Compound	Theory	Ideal work of separation [J/m^2]	Smallest cross-interface atomic separation [Å]	Junction contact potential [eV]
face-centered cubic Au(100)/cubic LaPd3(100) junction, fit 3	r2SCAN+rVV10	3.52	2.80	0.389